When GaPN2 [P-62m] is calculated with r2SCAN+rVV10, the near-Fermi-level density of states (DOS, window half-width ≈ 0.4 eV) is 0.257 states/eV per atom.
We ran PBEsol on Ni2GeSi [Pmm2] (+1.5% uniaxial deformation along [100]) and found that its near-Fermi-level density of states (DOS, window half-width ≈ 0.4 eV) is 0.294 states/eV per atom, its ΔE vs. the undeformed cell is 0.432 meV per atom and its uniaxial tensile stress (negative in compression) is 0.606 GPa.
We ran PBEsol on ScAlSi [P-6m2] and found that its near-Fermi-level density of states (DOS, window half-width ≈ 0.4 eV) is 0.277 states/eV per atom.
When Mo2CrN3 [R-3c] is calculated with PBE, the near-Fermi-level density of states (DOS, window half-width ≈ 0.4 eV) is 0.633 states/eV per atom.
When LiLaVAs2 [Pmmm] (spins alternating (100) planes) is calculated with WC, the near-Fermi-level density of states (DOS, window half-width ≈ 0.4 eV) is 0.672 states/eV per atom and the largest local spin magnetic moment μ_spin is 2.059 μB.
We ran PBE on Ni7Ge2Si2 [P3m1] and found that its near-Fermi-level density of states (DOS, window half-width ≈ 0.4 eV) is 0.517 states/eV per atom.
When Zr2WMoS8 [Pm] is calculated with r2SCAN+rVV10, the near-Fermi-level density of states (DOS, window half-width ≈ 0.4 eV) is 0.499 states/eV per atom.
We ran r2SCAN on Ru7B3 [P63mc] and found that its near-Fermi-level density of states (DOS, window half-width ≈ 0.4 eV) is 0.821 states/eV per atom.
We ran PBE+D3(BJ) on Mo3ReS7Se [P3m1] ((0001)-plane biaxial strain: +2%) (remark: doubtful) and found that its near-Fermi-level density of states (DOS, window half-width ≈ 0.4 eV) is 0.266 states/eV per atom and its spin polarization near the Fermi level is 18.17 %.
When RuC2 [Immm] (same cell size and shape as RuB2) is calculated with MS2, the near-Fermi-level density of states (DOS, window half-width ≈ 0.4 eV) is 0.232 states/eV per atom.
We ran RPBE on CoIn2 [C2/c] (remark: doubtful) and found that its near-Fermi-level density of states (DOS, window half-width ≈ 0.4 eV) is 0.933 states/eV per atom.
We ran PBE on W2TiVO8 [Pmmm] (remark: doubtful: the cells may be in different spin or electronic states, so their differences needn't come from the stated change) and found that its near-Fermi-level density of states (DOS, window half-width ≈ 0.4 eV) is 0.605 states/eV per atom.
When Au2AgSn3 [P-3m1] is calculated with PBE, the near-Fermi-level density of states (DOS, window half-width ≈ 0.4 eV) is 0.347 states/eV per atom.
We ran LDA (VWN) on Hf2Ti5N7 [C2/m] (ordering with C2/m symmetry, 52% of pairs unlike) and found that its near-Fermi-level density of states (DOS, window half-width ≈ 0.4 eV) is 0.420 states/eV per atom.
We ran PBEsol on BaSrFe4Se6 [Amm2] (treated as non-magnetic) and found that its near-Fermi-level density of states (DOS, window half-width ≈ 0.4 eV) is 0.734 states/eV per atom and its total energy with respect to the ferromagnetically initialised solution is -35.75 meV per Fe atom.
When Fe7Co4Ni3 [P4/mmm] is calculated with r2SCAN+rVV10, the near-Fermi-level density of states (DOS, window half-width ≈ 0.4 eV) is 0.785 states/eV per atom, the spin polarization near the Fermi level is -66.49 % and the largest local spin magnetic moment μ_spin is 3.050 μB.